First-principles data

Compound; Space group; Theory; Result
C14H14N4O4; P-1; r2SCAN+rVV10; "nearest-neighbour bond length d(H–O) 1.04 angstrom; nearest-neighbour bond length d(C–H) 1.08 angstrom; nearest-neighbour bond length d(C–O) 1.22 angstrom; minimum N–N interatomic distance 1.25 angstrom; nearest-neighbour bond length d(C–N) 1.33 angstrom; minimum C–C interatomic distance 1.38 angstrom"
SmV2O6(IO3); Pbcm; r2SCAN; formation energy per atom -2.25 eV atom⁻¹
LaAu4In2; I4/mmm; r2SCAN; "average Bader charge of La 1.71 e; average Bader charge of Au -0.74 e; average Bader charge of In 0.63 e"
Zr2TiAg2; Cmmm; r2SCAN; "minimum Ag–Ag interatomic distance 2.80 angstrom; nearest-neighbour bond length d(Zr–Ti) 3.00 angstrom"
BaRhPtBi2; P21/m; r2SCAN+rVV10; "Ba 5d PDOS at E_F (states/eV/Ba atom) 0.40; Rh 4d PDOS at E_F (states/eV/Rh atom) 0.90; Pt 5d PDOS at E_F (states/eV/Pt atom) 0.28; Bi 6s PDOS at E_F (states/eV/Bi atom) 0.047; Bi 6p PDOS at E_F (states/eV/Bi atom) 0.46"
HoCoGe; Pnma; r2SCAN; "plasma frequency ω_p 2.10 eV; rms electron group velocity at E_F 1.80 ×10⁵ m/s; electrical resistivity times electron MFP 22.3 ×10⁻¹⁶ Ω m²; min. plasma freq. 1.72 eV; largest principal plasma frequency 2.51 eV; ρ_0λ along the best axis 16.3 ×10⁻¹⁶ Ω m²"
Na3GaRh2O6; C2/m; r2SCAN; formation energy per atom -1.59 eV atom⁻¹
Cs5CaNi4F15; P63/mmc; r2SCAN+U; m_e*[001] 34 m₀